DFT results

Calculations on O transfer from adsorbed HCHO to the surface, leaving adsorbed CH2, on Ir(111) already bearing 1.9 MeCp ligands per square nanometer (1.61 nm² surface supercell) with optB88-vdW//rev-vdW-DF2 (remark: the same calculation in rev-vdW-DF2 missed its lab check on clean surfaces' barriers; an adsorbed state may be short-lived) yield a reverse activation barrier from the separately adsorbed products of 1.13 eV.

Calculations on a Mg adatom on Rh(111) with GGA-PBEsol (remark: the same calculation in r2SCAN+rVV10 missed its lab check on barriers) yield a hopping diffusion barrier in the easiest direction of 0.084 eV.

With r²SCAN + one-dimensional multiphonon theory with HSE06 coupling, we obtain for Cl on C's site next to interstitial H in 4H-SiC (P63mc) (on the quasi-cubic site of C, net spin 1 μB at charge +1 and 0 μB at charge 0, in a metastable form at charge 0) (remark: depends on the cell's size; near or past the s-wave limit, so it only shows fast capture; such values missed their lab check badly, and real capture can be far faster) a direct multiphonon capture cross-section at 300 K (electron capture at charge +1) of 3.3e-13 cm².

With HSE, we obtain for the H-decorated V_Ga near the interface of Al0.25Ga0.75N grown pseudomorphically on GaN(0001) (4.2 Å into the Al0.25Ga0.75N from interface 1, the Ga face, (0001), of GaN against Al0.25Ga0.75N) (remark: one site in one model; shallow levels aren't counted; the defect moves or rebonds away from this site; a broken-symmetry spin state) a stable charge with the Fermi level at the VBM of GaN of 4 e and a stable charge with the Fermi level at the CBM of GaN of -2 e.

With HSE06 on r²SCAN+rVV10 geometries, we obtain for tetragonal (P42/nmc) Hf0.25Zr0.75O2:Ga with Ga at a cation-site fraction of 12.5% and compensating V_O at an O-site fraction of 3.12% (0 GPa, Zr21Hf7Ga4O62 quasirandom supercell, single configuration) (remark: the same calculation in r2SCAN+rVV10 missed its lab check; the polar phase is strongly distorted; the tetragonal cell is distorted, and is tetragonal only on average) an energy relative to the polar Pca21 phase of -29.7 meV per formula unit.

With r²SCAN, we obtain for cubic iron (Im-3m, No. 229) (fully relaxed (123)[11-1] shear deformation) (remark: functionals differ widely for this metal) a true shear stress (at 1.4% shear strain) of 0.69 GPa, a true shear stress (at 3.5% shear strain) of 1.61 GPa, a true shear stress (at 7% shear strain) of 2.52 GPa, a true shear stress (at 10.5% shear strain) of 4.59 GPa, a true shear stress (at 14% shear strain) of 6.52 GPa and a true shear stress (at 17.5% shear strain) of 7.60 GPa.

Calculations on the band of the antisymmetric deformation of CH3 bonded to Si (6 modes per cell) at the reacting site after the step O-H* + SiMe3(NMe2) → O-SiMe3* + HNMe2 on AlN(10-10) with 1 ML OH atop surface Al and 1 ML H atop surface N (one per site) (0.9 nm² supercell) with r²SCAN+rVV10 (remark: the product may have lower forms) yield a harmonic wavenumber (intensity-weighted mean) of 1460 cm-1 and a harmonic wavenumber with D in place of H of 1053 cm-1.

Calculations on the band of the Si-O stretch of OH bonded to Si (mixed with the symmetric Si-O stretch of OH bonded to Si; motion of the slab's own bonds; the 3rd highest in wavenumber of 3 such; one mode per cell) at the reacting site after the step O-H* + SiMe3Cl → O-SiMe3* + HCl on a-SiO2 with 4.1 surface OH sites per nm² (1.5 nm² supercell) with r²SCAN+rVV10 (remark: such values missed their lab check in r2SCAN+rVV10; one small patch, and a learned potential made the glass; the product may have lower forms) yield a harmonic wavenumber of 945 cm-1.